DFT results

- amorphous In-Ga-Zn oxide (In:Ga:Zn = 3:1:1), O atom (bonded to 1 In, 1 Ga and 1 Zn; 3.06 Å from the defect) at an O vacancy (charge 0; the missing O was bonded to 2 In and 1 Ga; nearest metals In at 1.6 Å, Ga at 1.7 Å, In at 2.2 Å, In at 3.1 Å and Zn at 3.5 Å): LAK on r2SCAN geometries (remark: such values missed their lab check; a learned potential made the glass) ¹⁷O quadrupole coupling C_Q (eQV_zz/h) 4.08 MHz
- non-crystalline In-Zn oxide of metal composition In:Zn = 1:2, O atom (bonded to 4 Zn; 2.65 Å from the defect) at an O vacancy holding two H (charge +2; as one H on metal and a hydroxyl; the missing O was bonded to 1 In and 3 Zn; nearest metals Zn at 1.7 Å, In at 1.9 Å, Zn at 2.2 Å, Zn at 2.7 Å and In at 3.3 Å): LAK on r2SCAN geometries (remark: such values missed their lab check; a learned potential made the glass) ¹⁷O quadrupole coupling C_Q (eQV_zz/h) 1.92 MHz